MgZnNBr [R3m] (at 1 GPa) was studied in PBE+D3(BJ), where its mean electron mass equals 0.16 m_e. B2NP [R3m] was studied in PW91, where its calculated smallest direct gap equals 1.387 eV. Within GW (G0W0 from PBE), WS2 [P63/mmc] is found to have a calculated band gap of 1.27 eV. In the lab, it shows a band gap of 1.4 eV (2H, bulk, indirect). Within PBEsol, stannite-type Cu2HgSnSe4 is found to have an energy of formation of -0.27 eV/atom. Within GFN1-xTB (tight binding), Ge9Si [R3m] (-2.4% biaxial strain in the (0001) plane) is found to have an energy relative to the unstrained cell of 12.80 meV/atom and a mean in-plane stress, positive in tension of -3.561 GPa. Pt2In3Al [Cmmm] (-1.5% biaxial strain parallel to (001)) was studied in PBE, where its density of states within about 0.4 eV of the Fermi level equals 0.379 states/eV per atom. Within LDA (VWN), WPdGe [P-62m] is found to have a density of states within about 0.2 eV of the Fermi level of 0.711 states/eV per atom. Within PBE, HfZrW2Si2 [P-62m] is found to have a calculated band gap of 0.00 eV.